{"formula": "Pt5S3Se5Te2", "sg": "P3m1", "case": "-2% biaxial strain in the (0001) plane", "xc": "HSEsol", "computed band gap [eV]": 0.00}
{"formula": "Zn₃Se₂Te", "sg": "No. 156", "xc": "Stillinger-Weber (force field)", "V/N [Å³/atom]": 24.7}
{"formula": "Nb₅Cu", "sg": "No. 65", "xc": "DFT-r2SCAN", "unit-cell parameter a [Å]": 4.526, "b-axis lattice constant [Å]": 13.36, "lattice constant c [Å]": 3.378, "mass density [g/cc]": 8.589, "⟨d_NN⟩ [Å]": 2.761}
{"formula": "LaY₃Co₄", "sg": "No. 44", "xc": "PBEsol+DMFT", "largest local d moment surviving at long times in the paramagnet [μB]": 0.489, "max. instantaneous d moment [μB]": 1.488, "m*/m_band": 1.857}